Computed values

arsenic trifluoride (AsF3) [No. 33], at 3 GPa by PET-MAD-S 1.6+D3(BJ) (machine-learned potential) (remark: without LO-TO splitting) → highest-frequency Γ mode without LO–TO splitting 683 1/cm